First-principles data

Within r2SCAN, VCsOF3 (space group #55) is found to have a shear modulus of 18 GPa and a Young's modulus E of 46 GPa.
FeRh7 (space group Fm-3m) was studied in r2SCAN, where its shear modulus equals 147 GPa and its Young's modulus E equals 373 GPa.
the calcium nickel phosphide Ca2Ni3P4 (space group #115) was studied in r2SCAN, where its shear modulus equals 75 GPa and its Young's modulus E equals 186 GPa.
Within r2SCAN, the hafnium tungsten oxide HfWO4 (space group #12) is found to have a shear modulus of 94 GPa and a Young's modulus E of 238 GPa.
Rb2WS4 (space group Pnma) was studied in r²SCAN+rVV10, where its shear modulus equals 11 GPa and its Young's modulus E equals 27 GPa.
Within r2SCAN, the Pr-Sm-Sn compound Pr2Sm3Sn4 (space group #14) is found to have a shear modulus of 30 GPa and a Young's modulus E of 78 GPa.
Measurements on CaF2 (Fm-3m) find a shear modulus of 41.8 GPa (fluorite, isotropic polycrystalline average) and a Young's modulus of 99 GPa (polycrystal, Irtran 3). Within r²SCAN+rVV10, cubic calcium difluoride is found to have a shear modulus of 45 GPa and a Young's modulus E of 117 GPa.
h-FeLuO3 (space group #185) was studied in r2SCAN, where its shear modulus equals 78 GPa and its Young's modulus E equals 205 GPa.
Within r2SCAN, the Gd-Co-Ga compound GdCoGa5 (space group #123) is found to have a shear modulus of 63 GPa and a Young's modulus E of 154 GPa.
In3CrO6 (space group Ia-3) was studied in r2SCAN, where its shear modulus equals 74 GPa and its Young's modulus E equals 194 GPa.
Within r2SCAN, the indium aluminum oxide InAlO3 (space group #161) is found to have a shear modulus of 108 GPa and a Young's modulus E of 273 GPa.
Within r²SCAN+rVV10, HgAg2GeTe4 (space group #82) is found to have a shear modulus of 14 GPa and a Young's modulus E of 37 GPa.